Computed values

| Compound | Symmetry | System | Theory | Remark | Result |
|---|---|---|---|---|---|
| CF2 adsorbed on bare tetragonal W2N(001), of the β-Mo2N type | - | coverage 0.68 per nm², reacted: split into CF (on W) and F (on W), 1 C-F bond opened | vdW-DF2 | the same calculation in r2SCAN+rVV10 missed its lab check; the surface is metastable, as it has a lower form; other products may be lower | reactive adsorption energy from the gas (negative if exothermic) -4.54 eV |
| WN | Pm-3m, #221 | interstitial Ar (Ar_i) diffusion, at rest Ar takes a site of N and pushes that atom out, under 1 bar of Ar, as if the solution stayed dilute and no compound formed | RPBE + harmonic transition-state theory on rescaled r2SCAN geometries and vibrations | not checked against measurements; the lowest interstitial has a host atom off its site, which may take a high barrier to reach; in the undisturbed crystal it would dissolve less, bind to vacancies much more strongly and perhaps move faster; the small cell strains the interstitial, raising its energy; one saddle of the network is mostly a move of host atoms, with an assumed prefactor; a lower path may have been missed; reaching this path from the most stable site may cost more | log10 of the permeability in atoms/(m s) (100 °C) -160.3; log10 of the permeability in atoms/(m s) (400 °C) -82.1; log10 of the permeability in atoms/(m s) (800 °C) -45.9 |
| reaction Al(EtCp)Cl2* → AlCl2* + (EtCp)* on Al-terminated NiAl(100) | - | - | harmonic transition-state theory on optB88-vdW//rev-vdW-DF2 | the same calculation in rev-vdW-DF2 missed its lab check on barriers; an adsorbate's ring lies on the surface, and has nearly left its metal | log10 of the forward rate constant in s⁻¹ (200 °C) 12.3; log10 of the forward rate constant in s⁻¹ (300 °C) 12.4; log10 of the forward rate constant in s⁻¹ (400 °C) 12.4 |
| VSi2 | P6222, #180 | S bound to the Si vacancy, S next to 5 V and 7 Si, including the vacancy's formation, S taken from H2S with release of H2, removed Si referred to the pure element | PBEsol on rescaled r2SCAN geometries | not checked against measurements | solution energy (without zero-point energy) 0.84 eV; solution energy (with zero-point energy from r2SCAN) 0.75 eV |
| *HCOOH → *CHOH + *O on PF3*-precovered Ru(0001), 2.9 PF3* nm⁻² | - | 1.02 nm² cell | harmonic transition-state theory on r2SCAN+rVV10//rev-vdW-DF2 | the same calculation in rev-vdW-DF2 missed its lab check on clean surfaces' barriers | log10 of the forward rate constant in s⁻¹ (200 °C) 4.2; log10 of the forward rate constant in s⁻¹ (300 °C) 5.5; log10 of the forward rate constant in s⁻¹ (400 °C) 6.5 |
| the aqueous equilibrium [Ca(H2O)8]²⁺ + C10H12N2O8⁴⁻ ⇌ [Ca(C10H12N2O8)(H2O)2]²⁻ + 6 H2O | - | ligand, in any protonation state: ethylenediaminetetraacetate | PBE0-D3(BJ)/SMD//B3LYP-D4 with 12 explicit outer waters | the same calculation in ωB97M-V/SMD missed its lab check; the method's mean absolute error on like measurements is 3.3 log units | log10 of the binding constant at 25 °C 28.1 |
| bixbyite In2O3 | Ia-3 | Ti on In's site next to a vacancy of In, on the In site with 6 O neighbours at a mean 2.18 Å and the In site with 6 O neighbours at a mean 2.19 Å, net spin 1 μB at charge -1 and 0 μB at charge -2, in a metastable form at charge -1 | HSE06 + one-dimensional multiphonon theory | one charge is never the lowest (negative U); the carrier changes its orbital on the way; the host also self-traps holes; from an extrapolated curve; near or past the s-wave limit, so it only shows fast capture; such values missed their lab check badly, and real capture can be far faster | direct multiphonon capture cross-section at 300 K (hole capture at charge -2) 6.6e-14 cm²; direct multiphonon capture cross-section at 150 K (hole capture at charge -2) 7.8e-14 cm²; direct multiphonon capture cross-section at 450 K (hole capture at charge -2) 6.5e-14 cm²; direct multiphonon capture coefficient at 300 K (hole capture at charge -2) 3.4e-07 cm³/s; activation energy of the capture cross-section near 300 K (hole capture at charge -2) 0.00 eV |
| amorphous indium-gallium oxide (1:1 In:Ga) | - | Ga atom (bonded to 4 O; 3.78 Å from the defect) at interstitial H (charge -1; as H on metal; nearest metals In at 1.7 Å, Ga at 2.7 Å, In at 2.8 Å, Ga at 2.8 Å and Ga at 3.4 Å) | r2SCAN | such values missed their lab check; a learned potential made the glass; usually not the lowest form at this charge | quadrupole coupling C_Q of ⁷¹Ga 17.6 MHz; field-gradient asymmetry η 0.53 |